DFT results

Task: estimate the r2SCAN+SOC result for the neutral magnesium vacancy in CuPd<sub>2</sub>Mg (P4/mmm, No. 123) (supercell of 32 atoms).
Answer: D(E) averaged from about 0.4 eV below to about 0.4 eV above E<sub>F</sub> 0.266 states/eV per atom

Task: estimate the HISS result for Cd substituting for Zn (site 5 of 7) in MgHfZn11 (P-1) (1 in 22).
Answer: D(E) averaged from about 0.4 eV below to about 0.4 eV above E<sub>F</sub> 0.188 states/eV per atom

Task: estimate the PBEsol result for La<sub>3</sub>CaSe<sub>4</sub> (Cmmm, No. 65).
Answer: D(E) averaged from about 0.4 eV below to about 0.4 eV above E<sub>F</sub> 0.516 states/eV per atom

Q: What does optPBE-vdW give for Rb2MoWCl12 (R-3m)?
A: The D(E) averaged from about 0.4 eV below to about 0.4 eV above E<sub>F</sub> is 0.536 states/eV per atom, the electron spin polarization in an energy window around E<sub>F</sub> is 70.82 % and the highest spin magnetic moment among all atomic sites is 1.107 μ_B.

Q: What does AM05 give for Ni<sub>3</sub>CN (Cmcm, No. 63)?
A: The D(E) averaged from about 0.4 eV below to about 0.4 eV above E<sub>F</sub> is 0.579 states/eV per atom.

Task: estimate the optB88-vdW result for InAgScY (F-43m, No. 216).
Answer: D(E) averaged from about 0.4 eV below to about 0.4 eV above E<sub>F</sub> 0.883 states/eV per atom

Q: What does r2SCAN give for Mg2NiAg (Fm-3m)?
A: The D(E) averaged from about 0.4 eV below to about 0.4 eV above E<sub>F</sub> is 0.409 states/eV per atom.

Task: estimate the r2SCAN+D3(BJ)-ATM result for Cu3AsSe4 (P-43m).
Answer: D(E) averaged from about 0.4 eV below to about 0.4 eV above E<sub>F</sub> 0.438 states/eV per atom

Q: What does PBEsol+SOC give for CrWMoNbN<sub>2</sub> (P4mm, No. 99)?
A: The D(E) averaged from about 0.4 eV below to about 0.4 eV above E<sub>F</sub> is 0.489 states/eV per atom, the highest spin magnetic moment among all atomic sites is 1.893 μ_B and the maximum absolute m<sub>orb</sub> over all atomic sites is 0.038 μ_B.

Q: What does LDA give for a neutral Ge-on-Al antisite in Ca3AuAl3Ge2 (P31m) (27-atom cell)?
A: The D(E) averaged from about 0.4 eV below to about 0.4 eV above E<sub>F</sub> is 0.246 states/eV per atom.

Q: What does PBEsol give for a neutral silver-on-aluminum antisite in AlAg (P-3, No. 147) (supercell of 36 atoms)?
A: The D(E) averaged from about 0.4 eV below to about 0.4 eV above E<sub>F</sub> is 0.251 states/eV per atom.

Task: estimate the r2SCAN+SOC result for indium substituting for aluminum in AlZnLa (P4/nmm, No. 129) (site fraction 1/8).
Answer: D(E) averaged from about 0.4 eV below to about 0.4 eV above E<sub>F</sub> 0.722 states/eV per atom

Q: What does r2SCAN+SOC give for a neutral Bi vacancy in Sc4BiSb2 (I-42d) (28-atom cell)?
A: The D(E) averaged from about 0.4 eV below to about 0.4 eV above E<sub>F</sub> is 1.065 states/eV per atom.

Task: estimate the r2SCAN-L result for gold substituting for lead (site 2 of 2) in HgSn<sub>2</sub>Pb<sub>3</sub>Se<sub>6</sub> (P-1, No. 2) (site fraction 1/9).
Answer: D(E) averaged from about 0.4 eV below to about 0.4 eV above E<sub>F</sub> 0.226 states/eV per atom

Task: estimate the r2SCAN result for PbMo<sub>3</sub>Nb<sub>3</sub>Si (R3, No. 146).
Answer: D(E) averaged from about 0.4 eV below to about 0.4 eV above E<sub>F</sub> 0.441 states/eV per atom

Q: What does PBEsol give for the neutral oxygen vacancy in Sc<sub>2</sub>YMgO (P4/mmm, No. 123) (supercell of 30 atoms)?
A: The D(E) averaged from about 0.4 eV below to about 0.4 eV above E<sub>F</sub> is 0.899 states/eV per atom.

Task: estimate the r2SCAN+rVV10+SOC result for antimony substituting for zirconium in TiZrTe<sub>4</sub> (P2/m, No. 10) (site fraction 1/4).
Answer: D(E) averaged from about 0.4 eV below to about 0.4 eV above E<sub>F</sub> 0.317 states/eV per atom

Task: estimate the r2SCAN+SOC result for copper substituting for platinum in NiPtIr<sub>2</sub>La<sub>6</sub> (R3, No. 146) (site fraction 1/4).
Answer: D(E) averaged from about 0.4 eV below to about 0.4 eV above E<sub>F</sub> 0.772 states/eV per atom

Q: What does r2SCAN+rVV10 give for Mo<sub>4</sub>WNb<sub>2</sub> (R3m, No. 160)?
A: The D(E) averaged from about 0.4 eV below to about 0.4 eV above E<sub>F</sub> is 0.482 states/eV per atom.

Task: estimate the LDA result for Au (Im-3m).
Answer: D(E) averaged from about 0.4 eV below to about 0.4 eV above E<sub>F</sub> 0.278 states/eV per atom

Task: estimate the PBEsol result for zirconium substituting for scandium (11-fold site) in ZnPt<sub>2</sub>Sc<sub>4</sub> (R-3m, No. 166) (site fraction 1/16).
Answer: D(E) averaged from about 0.4 eV below to about 0.4 eV above E<sub>F</sub> 0.762 states/eV per atom

Task: estimate the vdW-DF2 result for Cu<sub>3</sub>CaSe<sub>3</sub> (R-3, No. 148).
Answer: D(E) averaged from about 0.4 eV below to about 0.4 eV above E<sub>F</sub> 0.617 states/eV per atom

Task: estimate the HSE06 result for arsenic substituting for sulfur in SnCuAg<sub>2</sub>S<sub>4</sub> (I-4, No. 82) (6.25% As doping).
Answer: D(E) averaged from about 0.4 eV below to about 0.4 eV above E<sub>F</sub> 0.411 states/eV per atom

Q: What does HSE06 give for Pt substituting for Rh (site 3 of 3) in Ru5Rh3Co4 (P3m1) (11.1% Pt)?
A: The D(E) averaged from about 0.4 eV below to about 0.4 eV above E<sub>F</sub> is 0.588 states/eV per atom, the electron spin polarization in an energy window around E<sub>F</sub> is -0.92 %, the total magnetization of the cell is 30.59 μ_B and the highest spin magnetic moment among all atomic sites is 2.320 μ_B.